We ran DFT (r2SCAN) on KAgO (potassium silver oxide) (space group #36) and found that its net magnetic moment is 0.0 μB per atom. When AgI2AsF6 (space group #10) is calculated with DFT (PBEsol), the net magnetic moment is 0.0 μB per atom. When PbAuF8 (lead gold fluoride) (space group #1) is calculated with DFT (r2SCAN), the net magnetic moment is 0.0 μB per atom. When YFe8Co4 intermetallic (space group #139) is calculated with DFT (r2SCAN), the net magnetic moment is 2.2 μB per atom. We ran DFT (r2SCAN) on Ca2Ag9Al8 intermetallic (space group #166) and found that its net magnetic moment is 0.0 μB per atom. When Te (space group R-3m) is calculated with DFT (PBE), the net magnetic moment is 0.0 μB per atom. We ran DFT (r2SCAN) on CaPdPb intermetallic (space group #62) and found that its net magnetic moment is 0.0 μB per atom. When NiCr2O4 (nickel chromium oxide) (space group #10) is calculated with r²SCAN+U, the net magnetic moment is 0.3 μB per atom. As measured, NiCr2O4 (spinel, Fd-3m) has a saturation moment per atom of 0.043 μB. When BaOs2Ir4P2 (barium osmium iridium phosphide) (space group #123) is calculated with DFT (r2SCAN), the net magnetic moment is 0.0 μB per atom. When Bi2O3 (space group P63mc) is calculated with DFT (r2SCAN), the net magnetic moment is 0.0 μB per atom. We ran DFT (PBE) on RbAsO2 (space group #57) and found that its net magnetic moment is 0.0 μB per atom. We ran DFT (r2SCAN) on K2BaAu3Bi3 (space group P63/mcm) and found that its net magnetic moment is 0.0 μB per atom.